DFT results

Calculations on Ru incorporated on the Ga sublattice (Ru$_\text{Ga}$) in wurtzite gallium(III) nitride (charge +2, spin 1/2, about Cs symmetry, nucleus: Ga with 4 N at 1.93 to 2.03 Å, 3.26 Å from the atom with the most spin) with HSE (remark: the isotropic part lacks core polarization) yield a principal value of A(⁶⁹Ga) closest to zero of 2.96 MHz, a middle principal value of A(⁶⁹Ga) by magnitude of 3.64 MHz and a gallium-69 hyperfine parameter along the principal axis of strongest coupling of 22.2 MHz.
Calculations on Re on Ga's site in β-Ga2O3 (C2/m) (charge +2, spin 1, on the Ga site with 6 O at a mean 2.00 Å, about C1 symmetry, nucleus: Ga with 6 O at 1.90 to 2.18 Å, 3.14 Å from the atom with the most spin) with HSE (remark: the isotropic part lacks core polarization) yield a principal value of A(⁶⁹Ga) closest to zero of 60.5 MHz, a middle principal value of A(⁶⁹Ga) by magnitude of 60.7 MHz and a gallium-69 hyperfine parameter along the principal axis of strongest coupling of 66.6 MHz.